CuAl7 (space group Fmmm); r2SCAN+SOC; calculated band gap 0.0 eV
B19 TiNi (space group Pmma); PBEsol (remark: doubtful: it relaxed to a cell whose proportions differ from the given one's by over 8%); lowest optical phonon at the zone centre (negative if imaginary) 110.3 cm⁻¹
Al4PBiSb2 (space group P-4m2); LDA; hole mass (harmonic mean over directions) 0.146 m_e; shear modulus (Hill average) 30.71 GPa; Young's modulus (Hill average) 78.64 GPa; elastic constant C11 108.4 GPa; elastic constant C12 26.82 GPa
Cs2BaSn2Te4 (space group C2/m); LDA (remark: doubtful: it includes the strain energy of another functional's geometry); formation energy -0.9 eV/atom
Ba2CdCaSe4 (space group P2/m); r2SCAN+D3(BJ) (remark: doubtful: it includes the strain energy of another functional's geometry); formation energy -1.9 eV/atom
GdCuO2 (space group P6_3/mmc), under 1.5 GPa pressure; r2SCAN; largest spin moment on one atom 6.912 μB
zinc-blende CuBr; PET-MAD-S 1.6 (machine-learned potential); formation energy -0.4 eV/atom [measured: formation enthalpy = -0.5421 eV/atom (sphalerite)]
Rb2ZrCl2I4 (space group C2/m); r2SCAN+D3(BJ)-ATM+SOC (remark: doubtful); electron effective mass 1.67 m_e
Ge2Sn3 (space group R3m), +1.5% (0001) biaxial strain; PBEsol (remark: without LO-TO splitting); highest zone-center phonon 216 cm-1
HfPdGa2 (space group P4/mmm); rev-vdW-DF2; volume 16 Å³/atom
FrAuSe (space group Cmcm); r2SCAN; mean electronic relative permittivity 4.324; long-wavelength refractive index (mean over directions) 2.079
Rh2CuPb (space group Fm-3m); r2SCAN; volume 15 Å³/atom
NaInSnF6 (space group P312); rSCAN; calculated band gap 3.3 eV
MgCu4S3Te2 (space group R3m); HSE06; calculated band gap 0.0 eV
Ta2NbW3C3 (space group P3m1); PBEsol; volume 13 Å³/atom
MgZnSe2 (space group P3m1), -3% uniaxial strain parallel to [0001]; r2SCAN; volume 24 Å³/atom